DFT results

bare CoSi2(111) slab whose topmost trilayer is Si–Co–Si, surface Co atom (bonded to 7 Si, and to N of the adsorbate; 1.3 Å below the adsorbate-free surface's top heavy atom) beside intact adsorbed NO, 0.91 nm⁻² coverage by PBEsol ΔSCF on r2SCAN+rVV10 geometries (remark: its lab check passed, but had no case like this) → EB(Co 2p3/2) − EB(substrate Co 2p3/2) 0.05 eV
pristine cobalt (0001) substrate, surface Co atom (bonded to 9 Co, and to Mo of the adsorbate; 0.1 Å below the adsorbate-free surface's top heavy atom) beside the adsorbed product of the step MoO2Cl2 → MoOCl2* + O*, 1.19 nm⁻² coverage by r2SCAN ΔSCF on r2SCAN+rVV10 geometries (remark: its lab check passed, but had no case like this; the product may have lower forms; about the mean of a spin-split line) → EB(Co 2p3/2) − EB(substrate Co 2p3/2) 0.29 eV, Co 2p3/2 BE shift from the substrate line (initial-state part only) 0.13 eV, core-hole screening contribution to the Co 2p3/2 BE shift relative to the substrate signal 0.16 eV